Calculated properties

nickel platinum fluoride (NiPtF₆) (#148) by optPBE-vdW (remark: doubtful: the cell and its end members may not have kept one structure) -> alloy formation enthalpy from the R3̄c parent compounds PtF₃ and NiF₃ -152.8 meV/atom